r2SCAN+rVV10 gives a free-standing (101) film of 3 cation layers cut from tetragonal (P42/nmc) HfO2 (indexed on a 3.6 × 3.6 × 5.2 Å cell, with 4 × (O replaced by 2 F) on each face per 45 Å² cell) (remark: not checked against measurements; it may have no barrier to the lower form; only metastable; the k-mesh can miss a band edge) an ionisation energy (mean of both faces) of 10.54 eV, an electron affinity (mean of both faces) of 5.08 eV and a computed band gap (counting any surface states) of 5.47 eV.
harmonic transition-state theory on r2SCAN+rVV10//rev-vdW-DF2 predicts that dissociation of adsorbed CH3NCH2 into CH3NCH* and H* on Al-terminated RuAl(100) (remark: the same calculation in rev-vdW-DF2 missed its lab check on barriers) has a log10 of the forward rate constant in s⁻¹ (200 °C) of 8.8, a log10 of the forward rate constant in s⁻¹ (300 °C) of 9.6, a log10 of the forward rate constant in s⁻¹ (400 °C) of 10.2, a log10 of the backward rate constant in s⁻¹ (300 °C, per site at unit coverages) of 10.0 and a log10 of the reaction probability per collision from the gas (300 °C) of 0.0.
LAK on r2SCAN geometries gives an O atom (bonded to 2 In and 2 Zn at 2.04 to 2.15 Å) in amorphous indium gallium zinc oxide with an atomic ratio of In:Ga:Zn = 2:1:1 (defect-free, melt-quenched sample 4) (remark: such values missed their lab check; a learned potential made the glass; the sign means little, as η is near 1) a quadrupole coupling C_Q of ¹⁷O of 3.51 MHz.
r2SCAN predicts that an interstitial Y impurity in carbon-doped silicon oxide (SiCOH) with 2 CH3 per 3 Si (q = +1, average of the lowest-energy sites of the cells) (remark: this method missed its lab check; the glass is a bond-switching model) has a distance from Y to its nearest atom of 2.03 Å.
PBEsol + Boltzmann transport predicts that fcc Rh(110) surface with one O adatom per surface cell (A = 123 Å² per surface cell) (remark: the same calculation in r2SCAN missed its lab check) has a diffuseness 1 - p of electron scattering (share of drift momentum lost, 0 if specular) of 0.579, an added resistivity times thickness per surface of a thick film (averaged over current directions) of 3.47 μΩ cm nm, an added resistivity times thickness per surface of a thick film (current along [1-10]) of 2.83 μΩ cm nm, an added resistivity times thickness per surface of a thick film (current along [001]) of 4.12 μΩ cm nm, a diffuse-scattering cross-section per defect of 12.1 Å² and a rise in resistivity times thickness over the clean surface's, scaled to one defect per nm² of 0.72 μΩ cm nm.
RPBE predicts that a native Si interstitial in RuSi [Pm-3m] (remark: the same calculation in r2SCAN missed its lab check on diffusion in compounds; a lower path may exist) has a migration barrier of 0.26 eV and an activation energy of diffusion, formation plus migration (stoichiometric crystal at 300 °C) of 5.94 eV.
LAK on r2SCAN+rVV10 geometries gives 2H-MoS2 (P63/mmc) with Nb on 4.17% of the Mo sites (7.7×10²⁰ cm⁻³) (bulk layered crystal, periodic array of neutral dopants, at the undoped r2SCAN+rVV10 lattice, no spin-orbit coupling) (remark: not checked against measurements) a Fermi level below the valence band edge (undoped host with as many holes in rigid bands) of 0.386 eV and a density of states at the Fermi level (undoped host with as many holes in rigid bands) of 3.3e+21 per eV per cm³.
r2SCAN gives a pair made of H in an interstitial position and Mg replacing Si in alpha-quartz O2Si (total magnetization (μB): 0 for q = +1, 1 for q = 0, metastable minimum for q = +1) (remark: it has rearranged away from the named sites; one vibration describes it poorly; from an extrapolated curve; such barriers missed their lab check, and real ones can be far lower) a classical capture barrier from the configuration-coordinate curves (electron capture at charge +1) of 0.22 eV.
r2SCAN + T-matrix and Boltzmann transport gives S replacing O in α-Al2O3 [R-3c] (defect charge q = 0, n_def = 1 × 10^20 cm^-3, T = 300 K, RTA solution) (remark: this method missed its lab check) a phonon frequency (below which 50% of the heat is carried) of 4.3 THz and a phonon mean free path (below which 50% of the heat is carried) of 65 nm.
r2SCAN with HSE06 band edges predicts that C in an interstitial position in CuAu-ordered AlAs2Ga (ordered phase of the alloy, optimal growth conditions for incorporation, C chemical potential 0 eV relative to its elemental reference) (remark: a lower state may be missing; not checked against measurements) has a formation energy with Fermi level at valence band top (charge +2) of 4.16 eV, a formation energy with Fermi level at valence band top (charge +1) of 3.93 eV, a formation energy with Fermi level at valence band top (charge 0) of 4.37 eV, a formation energy with Fermi level at valence band top (charge -1) of 5.72 eV, a formation energy with Fermi level at valence band top (charge -2) of 7.15 eV and a formation energy with Fermi level in mid gap of 4.37 eV.
HISS predicts that O_i in a-In-Ga-Zn-O (In:Ga:Zn = 1:4:1) (at a site where it rests at charge 0 as a peroxide ion, with O bonded to Ga at 2.03 Å, Ga at 2.10 Å, and O bonded to Zn at 2.03 Å, In at 2.17 Å, In at 2.25 Å) (remark: a learned potential made the glass; not checked against measurements, and a related check on crystals missed; a single hole may be bound too weakly; one site in one model) has a transition level below conduction band (0/-1) of 1.57 eV, a transition level below conduction band (-1/-2) of 2.31 eV, a transition level above valence band (0/-1) of 2.37 eV and a transition level above valence band (-1/-2) of 1.63 eV.
DLPNO-CCSD(T)/CBS//B3LYP-D4 plus ωB97M-V/SMD solvation with no outer waters gives the aqueous half-reaction [AsO3(OH)]²⁻ + 2 H⁺ + 2 e⁻ ⇌ [AsO2(OH)]²⁻ + H2O (remark: the same calculation in ωB97M-V/SMD missed its lab check; the method's mean absolute error on like measurements is 0.29 V) a standard reduction potential vs SHE of 0.12 V.
PBEsol (partly with r2SCAN force constants) + T-matrix and Boltzmann transport gives Hf replacing B in c-BP (q = +1, Hf relaxed off-site, no electron–phonon scattering, defect density 1e20 cm⁻³) (remark: the same calculation in r2SCAN missed its lab check on dopants that give free carriers; from a small supercell, whose images affect the defect strongly) a mean phonon-defect scattering rate from the force-constant change alone (1.5 THz) of 0.18 ns⁻¹, a mean phonon-defect scattering rate from the force-constant change alone (2 THz) of 0.57 ns⁻¹, a mean phonon-defect scattering rate from the force-constant change alone (3 THz) of 3.3 ns⁻¹, a mean phonon-defect scattering rate from the force-constant change alone (4 THz) of 13 ns⁻¹, a mean phonon-defect scattering rate from the force-constant change alone (6 THz) of 210 ns⁻¹ and a mean phonon-defect scattering rate from the force-constant change alone (8 THz) of 150 ns⁻¹.
rev-vdW-DF2 gives the reaction TaH2(Cp)* → TaH(Cp)* + H* on Si-terminated TaSi2(10-12) (remark: this method puts whole depositions too far uphill; the surface itself rearranges) a reaction energy (each species adsorbed separately) of -0.17 eV.
rev-vdW-DF2 predicts that the sublimation Mg2(iPr-amd)4(s) → Mg2(iPr-amd)4(g) (C2/c phase, molecular solid, 2 formula units in each primitive cell) (remark: this method missed its lab check on differences between like compounds; this functional's sublimation energies depend on the pseudopotentials) has a static sublimation energy (no vibrations) of 174.2 kJ/mol, a sublimation enthalpy at 298 K (estimated as the static energy minus 2RT) of 169.3 kJ/mol, an energy to separate the crystal into unrelaxed molecules of 177.5 kJ/mol and an energy change of a free molecule on relaxing from its shape in the crystal of -3.2 kJ/mol.
r2SCAN gives an O atom (bonded to 2 Ga; 2.86 Å from the defect) at an O vacancy holding one H (charge +1; as H on metal; the missing O was bonded to 1 In, 1 Ga and 1 Zn; nearest metals Zn at 1.8 Å, In at 2.0 Å, Ga at 2.8 Å, Zn at 3.0 Å and Zn at 3.3 Å) in InGaZnO4 in a low-density amorphous state at 5.24 g/cm³ (remark: such values missed their lab check; a learned potential made the glass; the structure isn't a minimum in HSE06) a quadrupole coupling C_Q of ¹⁷O of 4.98 MHz and a field-gradient asymmetry η of 0.49.
r2SCAN+rVV10 predicts that the band of the antisymmetric N-H stretch of weakly hydrogen-bonded NH2 bonded to Si (3 modes per cell) at the reacting site before the step N-H* + HfCp(NMe2)3 → N-Hf(C5H5)(NMe2)2* + HNMe2 on β-Si3N4(0001) with NH2 and NH coverages of 6.0 and 6.0 nm⁻² (lateral cell size 1.5 nm²) (remark: such values missed their lab check in r2SCAN+rVV10; rough for a hydrogen-bonded group) has an anharmonic wavenumber (Morse estimate) of 3441 cm-1.
r2SCAN gives the Σ25 (430)[001] symmetric tilt grain boundary in rock-salt ZrN (remark: not checked against measurements; may depend on the cell's size) a work of separation of 2.72 J/m².
r2SCAN-D4//PBE0-D3(BJ) gives the gas-phase reaction Te(OiPr)2 → Te(OH)(OiPr) + propene (remark: not checked against measurements) a reaction enthalpy at 298 K of 73.4 kJ/mol.
a mean-field microkinetic model on r2SCAN+rVV10//rev-vdW-DF2 (worse than guessing on published processes) gives the [RhCl(CO)2]2/purge/SiH2I2/purge sequence for thermal RhSi ALD on MnP-structured RhSi(011) with Si termination (cell axes b < a < c) (doses: 10 Pa for 2 s then 100 Pa for 10 s, with 5 s purges) (remark: this model missed its lab check; growth from the precursor alone may be false; the model has no sink for the precursor's carbon, so any that stays limits growth; saturation is unsure, as dense layers rebuild the surface; a dose's limit may be the assumed depth at some temperatures) a lowest temperature of the ALD window (scanned from 50 to 400 °C) of 350 °C.
scalar-relativistic PBE0 gives a free pair of neutral rubidium and strontium atoms (lowest state found, referenced to the free atoms) (remark: not checked against measurements) an interaction energy (0.3 Å apart) of 8910.2 eV, an interaction energy (0.35 Å apart) of 5981.0 eV, an interaction energy (0.4 Å apart) of 4156.9 eV, an interaction energy (0.45 Å apart) of 3020.1 eV, an interaction energy (0.5 Å apart) of 2231.6 eV and an interaction energy (0.6 Å apart) of 1200.3 eV.
HSE06 on r2SCAN geometries gives an O atom (neighbours Zn at 1.90 Å (which has 4 O), Zn at 2.06 Å (4 O), In at 2.23 Å (6 O), Zn at 2.26 Å (4 O); H at 2.28 Å; 2.28 Å from the defect) with the most spin in its sphere at interstitial H (charge 0; as H on metal; nearest metals Zn at 1.7 Å, Zn at 1.8 Å, In at 2.8 Å, Zn at 2.9 Å and Zn at 3.3 Å) in indium zinc oxide (amorphous, 1 In per 2 Zn) (remark: a learned potential made the glass; the structure isn't a minimum in HSE06; this form is never the stable one in HSE06) a net s spin on the atom (in its PAW sphere) of 0.009 electrons and a net p spin on the atom (in its PAW sphere) of 0.282 electrons.
r2SCAN+rVV10 predicts that a C atom (in C2H6Ga; bonded to 3 H and Ga; one of 2 alike) of the adsorbed product of the step GaMe3 → GaMe2* + Me* on Ru(0001) (clean surface) (surface coverage 0.99 nm⁻²) (remark: the product may have lower forms) has a bond length C-H of 1.09 Å, a bond length C-Ga of 1.98 Å and a height above the adsorbate-free surface's top heavy atom of 3.4 Å.
ωB97M-V//PBE0-D3(BJ) predicts that the gas-phase reaction HfI(OMe)3 → HfI(OMe)2 + OMe (remark: not checked against measurements) has a bond dissociation enthalpy at 298 K of 492.9 kJ/mol, a Gibbs energy of reaction at 298 K and 1 bar of 440 kJ/mol, a Gibbs energy of reaction at 500 K and 1 bar of 401 kJ/mol and a Gibbs energy of reaction at 700 K and 1 bar of 362 kJ/mol.
ωB97M(2)//PBE0-D3(BJ) predicts that the gas-phase reaction AsH2(NEt2) → AsH2(NHEt) + C2H4 (remark: not checked against measurements) has an activation enthalpy at 298 K (one step) of 271.1 kJ/mol.
rev-vdW-DF2 predicts that a bilayer of WSSe (Se-W-S from the bottom) on WSe2 sliding from AbA BcB to AbA CaC stacking (sites labeled bottom to top, uppercase for anions and lowercase for cations, strained to the same lattice parameter) (remark: not checked against measurements) has a lattice constant of 3.265 Å, a change in the electrostatic potential step (vacuum above minus below) of 92.4 mV and a switchable 2D polarization (half the magnitude of the change in the vertical dipole per area) of 0.409 pC/m.
PBEsol ΔSCF on r2SCAN+rVV10 geometries gives a C atom (bonded to O, and to Ir of the surface) of intact adsorbed CO on Ir(111)-(2×2) with 0.25 ML of O in fcc sites (surface coverage 0.98 nm⁻²) (remark: not checked against measurements) a core-level C 1s binding-energy shift (relative to C bonded to O in gaseous CO, after adding the adsorbate-free surface's work function) of -4.56 eV.
ωB97M-V/C-PCM//B3LYP-D4 with no outer waters predicts that the aqueous equilibrium [NiF3(H2O)3]⁻ + F⁻ ⇌ [NiF4(H2O)2]²⁻ + H2O (remark: the same calculation in ωB97M-V/SMD missed its lab check; a species may have a lower form) has a log10 of the binding constant at 25 °C of 5.3.
optB88-vdW//rev-vdW-DF2 predicts that a hexagonal MoSi2(10-11) slab with a layer of Cl adatoms on its Si-terminated surface (simulation cell of 1.07 nm² in the surface plane) (remark: not checked against measurements) has a mean formation energy per adsorbate (0.9 per nm², against Cl2(g)) of -2.21 eV and a mean formation energy per adsorbate (3.7 per nm², against Cl2(g)) of -2.03 eV.
CCSD(T)//ωB97X-D3(BJ) gives the electron-induced gas-phase heterolytic cleavage of AlCl2(NC4H8) to AlCl2⁻ and NC4H8⁺ with rearrangement of the cation (ligand: pyrrolidino) (remark: not checked against measurements) a thermochemical threshold energy at 0 K of 6.92 eV.
r2SCAN predicts that Ga on N's site in wurtzite GaN [P63mc] (net spin 2 μB at charge 0 and 1 μB at charge -1) has a mass-weighted displacement ΔQ between the charge states (0/-1) of 1.75 amu^½ Å and a largest displacement of an atom between the charge states (0/-1) of 0.10 Å.
PBEsol gives the band of the Si-C stretch of CH3 bonded to Si (mixed with the wag of SiH2 bonded to C and Ge; one mode per cell) at the reacting site after the step SiH3CH3(g) → SiH2CH3* + H* (at neighbouring atoms of two dimers in one row (bare Ge and bare Ge)) on bare silicon (001) surface with a 2×1 reconstruction (lateral cell size 2.4 nm²) (remark: not checked against measurements; the product may have lower forms; rough, from few k-points) an infrared intensity (per cell, summed over both in-plane directions) of 58 km/mol.